Simulation summary

## BN in P-6m2, Au substituting for B (site 1 of 2), 3.12% Au
DSH results
theoretical HOMO-LUMO gap: 3.199 eV

## cooperite (platinum monosulfide), Sn_Pt, substitution level 1/16
r2SCAN results
theoretical HOMO-LUMO gap: 0.000 eV

## Zn4RuHf5 in P4/mmm, #123, Y_Hf (site 3 of 3), 20% Y doping
r2SCAN+rVV10 results
theoretical HOMO-LUMO gap: 0.000 eV

## In6N2PAs3 in P1, #1, C_As (site 2 of 3), substitution level 1/6
HSE06 results
theoretical HOMO-LUMO gap: 0.000 eV